Calculated properties

Compound  Symmetry  Theory  Density of states within about 0.2 eV of the Fermi level [states/eV per atom]
Sc2FeAlC  P4/mmm  r2SCAN+rVV10  0.495